Compound; Symmetry; expt.; Functional; Remark; Refractive index; Birefringence
Rb2GeCl2F4; I4/mmm; -; r2SCAN, of the electrons alone, at long wavelengths; -; 1.510; 0.055
CsVWO6; C2; -; r2SCAN, of the electrons alone, at long wavelengths; -; 2.250; 0.158
elpasolite Rb2KGaF6; Fm-3m; -; r2SCAN, of the electrons alone, at long wavelengths; -; 1.430; 0.000
CsPdPtSe3; C2/m; -; r2SCAN, of the electrons alone; -; 2.943; 1.235
LiIrSe2; P-3m1; -; r2SCAN, of the electrons alone; -; 3.534; 0.820
LiZn4P3; R-3m; -; r2SCAN, of the electrons alone, at long wavelengths; -; 3.301; 0.174
CuScS2; P3m1; -; r2SCAN, of the electrons alone, at long wavelengths; -; 3.060; 0.003
monoclinic niobyl phosphate; P21/c; -; r2SCAN, of the electrons alone, at long wavelengths; -; 1.967; 0.098
HgCd(SCN)4; I-4; refractive index = 1.9636 (single crystal, at 656.3 nm, in the basal plane, 293 K); r2SCAN, of the electrons alone, at long wavelengths; -; 1.851; 0.209
sodium bismuth disulfide; C2/c; -; r2SCAN, of the electrons alone, at long wavelengths; -; 3.065; 0.633
Mg2TaN3; Cmc21; -; r2SCAN, of the electrons alone, at long wavelengths; -; 2.212; 0.083
NaBeBO3; P63/m; -; r2SCAN, of the electrons alone, at long wavelengths; -; 1.578; 0.098
ZnBe(SeCN)4; I-4; -; r2SCAN, of the electrons alone, at long wavelengths; -; 1.852; 0.043
KCaIrH6; F-43m; -; r2SCAN, of the electrons alone, at long wavelengths; -; 1.867; 0.000
ordered Ba0.5Sr0.5TiN2; P4mm; -; r2SCAN, of the electrons alone, at long wavelengths; -; 2.732; 0.214
KIn(CO3)2; Pbcn; -; r2SCAN, of the electrons alone, at long wavelengths; -; 1.634; 0.143
FeAsSe; P21/c; -; r2SCAN, of the electrons alone; -; 4.445; 0.296
Sr2ScNbO6; P21/c; -; r2SCAN, of the electrons alone, at long wavelengths; -; 2.124; 0.008
LuAlF6; P42/n; -; r2SCAN, of the electrons alone, at long wavelengths; -; 1.399; 0.000
sodium hexafluorohafnate(IV); P-31m; -; r2SCAN, of the electrons alone, at long wavelengths; -; 1.416; 0.004
BeB2S4; I-4; -; r2SCAN, of the electrons alone; -; 2.461; 0.041
CaMgTi2O6; R3; -; r2SCAN, of the electrons alone, at long wavelengths; -; 2.207; 0.113
ordered Mg0.25Hg0.5Zn0.25S; I-42m; -; r2SCAN, of the electrons alone, at long wavelengths; -; 2.506; 0.019
ThSe2; Amm2; -; r2SCAN, of the electrons alone, at long wavelengths; -; 3.166; 0.043
rhombohedral LN; R3c; refractive index = 2.23, size of the birefringence = 0.09 (single crystal, at 589 nm); r2SCAN, of the electrons alone; -; 2.214; 0.058
Cs2HfF6; P-3m1; -; r2SCAN, of the electrons alone, at long wavelengths; -; 1.495; 0.023
Li5NCl2; R-3m; -; r2SCAN, of the electrons alone, at long wavelengths; -; 1.839; 0.022
strontium niobium oxynitride; I4cm; -; r2SCAN, of the electrons alone, at long wavelengths; -; 2.338; 0.116
ThNBr; P4/nmm; -; r2SCAN, of the electrons alone, at long wavelengths; relaxed again to a c axis 8% longer than its try's; 2.320; 0.246
ThCr2Si2-type BaZn2P2; -; -; r2SCAN, of the electrons alone, at long wavelengths; -; 3.261; 0.262
Na3Sc(BO3)2; P21/c; -; r2SCAN, of the electrons alone, at long wavelengths; -; 1.673; 0.083
RbScAs2O7; P21/c; -; r2SCAN, of the electrons alone, at long wavelengths; -; 1.688; 0.035